Calculated properties

formula	method	remark	ε(0)
amorphous B2O3–SiO2–CaO (28.2 mol% B2O3, 50 mol% SiO2, 21.8 mol% CaO)	r2SCAN	a learned potential made the glass	5.50
amorphous B2O3–SiO2 (51.5 mol% B2O3, 48.5 mol% SiO2)	r2SCAN	a learned potential made the glass	3.49
amorphous Se32S28Ga25Si15	r2SCAN	a learned potential made the glass	8.90
amorphous Si60N40 at 2.467 g/cm³	r2SCAN	a learned potential made the glass	11.6
amorphous B22H32N31Si15 (1.967 g/cc)	r2SCAN	a learned potential made the glass	5.34
amorphous Nb2O5–HfO2–La2O3–Al2O3 (40.7 mol% Nb2O5, 37.4 mol% HfO2, 15.4 mol% La2O3, 6.5 mol% Al2O3)	r2SCAN	a learned potential made the glass	20.3
amorphous Si0.57B0.43O1.3N0.32	r2SCAN	a learned potential made the glass	4.32
amorphous Hf0.56Si0.35Al0.09O0.78N0.78	r2SCAN	a learned potential made the glass	16.1
amorphous SiO2-P2O5 (molar ratio 86.4:13.6)	r2SCAN	a learned potential made the glass	4.17
amorphous Si0.95Y0.05O0.57N0.93	r2SCAN	a learned potential made the glass	7.59
amorphous Ge47S36Te17	r2SCAN	a learned potential made the glass	19.5
amorphous Si57Al30Y13 oxynitride with 30% N	r2SCAN	a learned potential made the glass	8.29